DFT results

clean Ti(0001), ordered monolayer of the amine C10H6F17N (R-NH2 → RNH2*, R = 1H,1H,2H,2H-perfluorodecyl), surface density 2.69 molecules per nm², 1 in each cell by rev-vdW-DF2 (remark: r2SCAN+rVV10's magnetism here may be an artefact; without spin, though the layer may be magnetic) => number of gauche defects in the tails 0 per cell, average number of bonds to the surface 1 per molecule, bond length between the molecule's anchoring N atom and the substrate Ti 2.22 Å
bare WC(0001), ending in W, ordered monolayer of the thiol C12H26S (R-SH → RS* + ½ H2, R = dodecyl), surface density 4.55 molecules per nm², 1 in each cell by rev-vdW-DF2 => number of gauche defects in the tails 0 per cell, average number of bonds to the surface 3 per molecule, mean S_ads–W_surf bond length 2.50 Å
clean Pd(111), ordered monolayer of the amine C8H19N (R-NH2 → RNH2*, R = octyl), surface density 3.81 molecules per nm², 1 in each cell by rev-vdW-DF2 (remark: r2SCAN+rVV10's magnetism here may be an artefact) => number of gauche defects in the tails 0 per cell, average number of bonds to the surface 1 per molecule, bond length between the molecule's anchoring N atom and the substrate Pd 2.16 Å
clean Ag(111), ordered monolayer of the alkyne C12H5F17 (R-C≡CH → RCC* + ½ H2, R = 1H,1H,2H,2H-perfluorodecyl), surface density 2.32 molecules per nm², 1 in each cell by rev-vdW-DF2 => number of gauche defects in the tails 0 per cell, average number of bonds to the surface 3 per molecule, mean C_ads–Ag_surf bond length 2.29 Å
(110) face of Si with one Si–H bond per top-layer atom, ordered monolayer of the alkene C12H7F17 (Si-H* + R-CH=CH2 → Si-CH2CH2R*, R = 1H,1H,2H,2H-perfluorodecyl), surface density 3.19 molecules per nm², 2 in each cell by rev-vdW-DF2 => number of gauche defects in the tails 0 per cell, average number of bonds to the surface 1 per molecule, mean C_ads–Si_surf bond length 1.92 Å
bare tetragonal SrTiO3(001), SrO-ended, ordered monolayer of the thiol C18H38S (R-SH → RS* + H*, R = octadecyl, H* on a surface anion), surface density 4.95 molecules per nm², 3 in each cell by rev-vdW-DF2 (remark: protons moved, so the layer isn't quite the equation's product) => number of gauche defects in the tails 0 per cell, average number of bonds to the surface 2 per molecule, mean S_ads–Sr_surf bond length 3.14 Å
clean RuAl(110) surface, ordered monolayer of the amine C8H19N (R-NH2 → RNH2*, R = octyl), surface density 3.99 molecules per nm², 1 in each cell by rev-vdW-DF2 (remark: r2SCAN+rVV10's magnetism here may be an artefact) => number of gauche defects in the tails 0 per cell, average number of bonds to the surface 1 per molecule, bond length between the molecule's anchoring N atom and the substrate Ru 2.24 Å